Computed values

Crystal; Symmetry; Functional; Bulk modulus [GPa]
antifluorite Rb2Se; Fm-3m; r2SCAN+rVV10; 16
Ba3Ag4Bi4; Immm, #71; r2SCAN+rVV10; 48
TaMo5HTe8; P31, #144; r2SCAN; 36
Zr16N17; P-1, #2; r2SCAN; 249
FeGaN2; I-42d, #122; r2SCAN; 185
NaBa3NbO6; R-3c, #167; r2SCAN; 92
MAX-phase Cr2GaN; -; r2SCAN; 152
CaU2O2Cl10; P-1, #2; r2SCAN+rVV10; 13
Ag2ZnSiSe4; I222, #23; r2SCAN+rVV10; 35
CaAl3; Pm-3m, #221; r2SCAN; 61
AgBeGaTe3; Cm, #8; r2SCAN+rVV10; 52
CsB4CN3; P63/mmc, #194; r2SCAN; 89
TlRhO2(OH)2; Pc, #7; r2SCAN+rVV10; 104
K2Zr3N4Te; P4/nmm, #129; r2SCAN; 75
Ti8N7; Fm-3m; r2SCAN; 265
Pd3Sn2Ge; P21/c, #14; r2SCAN; 115
Ni3Ge2Si; P21/c; PBEsol; 164
CsNa2Hf6N9; C2/m, #12; r2SCAN; 133
SrSiC3; P6/mmm, #191; r2SCAN; 110
SrPrAlO4; I4mm, #107; r2SCAN; 165
Sr4Zr2TiO8Se2; Pc, #7; r2SCAN; 87
CsLaTe2; Cmcm, #63; r2SCAN+rVV10; 28
Mo7S13; Pmma, #51; r2SCAN+D4; 41
ZnAlCrO4; P4122, #91; r2SCAN; 206